Calculated properties

Formula	System	Functional	Remark	Reaction energy ΔE for taking up the ligand [eV]
α-AlF3(11-20)	reaction AlCl2* + F* + HCl(g) → AlCl3* + HF(g) at a top Al atom (originally bonded to 5 F), 1.39 nm² cell	RPBE//r2SCAN+rVV10	not checked against measurements; a state may be metastable	1.10
GaF3(01-12) at its fivefold site	reaction GaI2* + F* + HI(g) → GaI3* + HF(g) at a top Ga atom (originally bonded to 5 F), 2.01 nm² cell	r2SCAN+rVV10	not checked against measurements; a state may be metastable	0.86
amorphous HfOF<sub>2</sub> model	reaction Hf(CH3)3* + F* + Al(CH3)3(g) → Hf(CH3)4* + AlF(CH3)2(g) at a top Hf atom (originally bonded to 6 F), 1.39 nm² slab cell	rev-vdW-DF2//r2SCAN+rVV10	not checked against measurements; one site of one small amorphous model	0.48
amorphous HfF<sub>4</sub> model	reaction Hf(C2H5)* + F* + Zn(C2H5)2(g) → Hf(C2H5)2* + ZnF(C2H5)(g) at a top Hf atom (originally bonded to 6 F), 1.39 nm² slab cell	ωB97M-V//r2SCAN+rVV10	not checked against measurements; one site of one small amorphous model	1.05
clean (0001) face of hexagonal-phase La<sub>2</sub>O<sub>3</sub>	reaction LaCl3* + PEt3(g) → LaCl3(PEt3)* at a top La atom (originally bonded to 6 O), 1.20 nm² slab cell	r2SCAN+rVV10	not checked against measurements; a state may be metastable	-0.60
a-HfO<sub>2</sub> with an areal fluorine density of 6.7×10¹⁴ cm⁻²	reaction Hf* + CO(g) → Hf(CO)* at a top Hf atom (originally bonded to 5 F and 1 O), 1.19 nm² slab cell	HSE06-D3(BJ)//r2SCAN+rVV10	not checked against measurements; a state may be metastable; one patch of a glass that a learned potential made; the surface is metastable, as it has a lower form	-0.34
β-ZrF<sub>4</sub>(100) with one added ZrF<sub>4</sub> unit	reaction Zr(hfac)3* + F* + Hhfac(g) → Zr(hfac)4* + HF(g) at the added Zr atom (originally bonded to 6 F), 1.54 nm² slab cell	r2SCAN+rVV10	not checked against measurements; a state may be metastable; crowded by its periodic images	0.43
a-Al<sub>2</sub>O<sub>3</sub> with an areal fluorine density of 7.2×10¹⁴ cm⁻²	reaction Al(Me2amd)* + F* + H(Me2amd)(g) → Al(Me2amd)2* + HF(g) (Me2amd = N,N'-dimethylacetamidinate) at a top Al atom (originally bonded to 2 O and 2 F), 1.11 nm² slab cell	r2SCAN+rVV10	not checked against measurements; crowded by its periodic images; one patch of a glass that a learned potential made; the surface is metastable, as it has a lower form	0.57
β-ZrF<sub>4</sub> (100) surface	reaction Zr* + F* + HNMe2(g) → Zr(NMe2)* + HF(g) at a top Zr atom (originally bonded to 6 F), 1.54 nm² slab cell	RPBE//r2SCAN+rVV10	not checked against measurements	1.12
clean wurtzite ZnO(10-10) surface	reaction Zn* + Hacac(g) → Zn(acac)* + H* (on O) at a top Zn atom (originally bonded to 3 O), 1.34 nm² slab cell	HSE06-D3(BJ)//r2SCAN+rVV10	not checked against measurements	-2.34
β-Ga<sub>2</sub>O<sub>3</sub>(010) slab with a fluorinated surface holding 11.6 F per nm²	reaction GaCl2* + F* + SiCl4(g) → GaCl3* + SiFCl3(g) at a top Ga atom (originally bonded to 3 F and 2 O), 1.37 nm² slab cell	HSE06-D3(BJ)//r2SCAN+rVV10	not checked against measurements; a state may be metastable; the surface is metastable, as it has a lower form	-0.17
InF<sub>3</sub>(01-12) surface	reaction InCl* + F* + HCl(g) → InCl2* + HF(g) at a top In atom (originally bonded to 6 F), 1.17 nm² slab cell	ωB97M-V//r2SCAN+rVV10	not checked against measurements; a state may be metastable	0.00